| Formula | Space group | Case | Theory | Result |
|---|---|---|---|---|
| C16H20S2 | P-1 | - | HSE06+D3(BJ) | theoretical direct gap E_g,dir 3.378 eV |
| Al6W2Ti | C222, no. 21 | P = 12 GPa | PET-OMAD-S (machine-learned potential) | volume 14.3 Å^3/atom |